Computed values

## HfO₂, polar orthorhombic Pca21 structure, O sublattice 3.12% vacant with no charge compensation, (001) thin film biaxially strained by -2%, Hf₃₂O₆₂ simulation cell
r²SCAN+rVV10 results
volume per cation site: 32.08 Å³
mean polar displacement of the anions from their fluorite sites: 0.313 Å
mean in-plane stress (positive if tensile): -10.3 GPa

## zb-AlN:B,Y with B on 16.7% and Y on 16.7% of cation sites, 0 GPa, Al₃₂B₈Y₈N₄₈ quasirandom supercell, single configuration
r²SCAN+rVV10 results
volume per cation site: 21.59 Å³

## wurtzite GaN co-doped with Sr (8.33% of cation sites) and Ge (8.33% of cation sites), 0 GPa, Ga₄₀Sr₄Ge₄N₄₈ quasirandom supercell, single configuration
r²SCAN+rVV10 results
volume per cation site: 23.84 Å³
c/a ratio: 1.629
mean internal parameter u: 0.3770

## polar orthorhombic (Pca2_1) HfO₂, V on 12.5% of cation sites, compensating cation vacancies on 3.12% of cation sites, 0 GPa, Hf₂₇V₄O₆₄ quasirandom supercell, single configuration
r²SCAN+rVV10 results
volume per cation site: 33.09 Å³
mean polar displacement of the anions from their fluorite sites: 0.211 Å

## polar orthorhombic (Pca21) Hf0.5Zr0.5O2 with Ga on 6.25% of the cation sites and compensating vacancies on 1.56% of the O sites, (111) film at +1% biaxial strain, one quasi-random Hf15Zr15Ga2O63 cell, lowest unconstrained path found for polarization reversal in 32 formula units
r²SCAN+rVV10 results
volume per cation site (at the transition state): 33.77 Å³
calculated band gap (at the transition state): 4.13 eV

## polar o-Hf₀.₅Zr₀.₅O₂ with 6.25% of the cations replaced by Y and 1.56% of the O sites left vacant as compensation, biaxially strained (+2%) (111) film, single Hf₁₅Zr₁₅Y₂O₆₃ SQS, coherent polarization reversal through the tetragonal structure
r²SCAN+rVV10 results
volume per cation site (at the transition state): 34.32 Å³
calculated band gap (at the transition state): 4.04 eV

## wurtzite Al0.75Sc0.25N with Hf on 6.25% of the cation sites and compensating vacancies on 2.08% of the cation sites, stress-free, one quasi-random Al32Sc12Hf3N48 cell
r²SCAN+rVV10 results
volume per cation site: 22.85 Å³
c/a ratio: 1.505
mean internal parameter u: 0.4040

## polar orthorhombic (Pca21) HfO2, (001) film at +2% biaxial strain, uniform polarization reversal with the polar and spacer layers swapping roles
r²SCAN+rVV10 results
volume per cation site (at the transition state): 34.44 Å³
calculated band gap (at the transition state): 5.08 eV

## Pca2₁ ZrO₂ with La on 3.12% and Nb on 3.12% of the cation sites, no applied stress, one quasirandom Zr₃₀LaNbO₆₄ supercell, lowest-energy route found for polarity inversion of 32 f.u., path unconstrained
r²SCAN+rVV10 results
volume per cation site (at the transition state): 34.26 Å³
calculated band gap (at the transition state): 3.85 eV

## wurtzite AlN with zirconium substituted on 12.5% of cation sites and a compensating cation-vacancy concentration of 4.17% of cation sites, 0 GPa, Al₄₀Zr₆N₄₈ quasirandom supercell, single configuration
r²SCAN+rVV10 results
volume per cation site: 21.79 Å³
c/a ratio: 1.560
mean internal parameter u: 0.3941

## polar orthorhombic (space group No. 29) ZrO₂ with Ce on 12.5% of cation sites, the dopants arranged to fill adjacent cation planes normal to c in turn, unstressed, Zr₂₈Ce₄O₆₄ simulation cell, uniform polarization switching through a tetragonal intermediate structure
r²SCAN+rVV10 results
volume per cation site (at the transition state): 34.82 Å³
calculated band gap (at the transition state): 2.42 eV

## wurtzite ZnO with Mg on 16.7% of the cation sites, (0001) film at +1% biaxial strain, one quasi-random Zn40Mg8O48 cell, uniform polarization reversal through the layered hexagonal structure
r²SCAN+rVV10 results
volume per cation site (at the transition state): 21.63 Å³
c/a ratio (at the transition state): 1.437
calculated band gap (at the transition state): 1.91 eV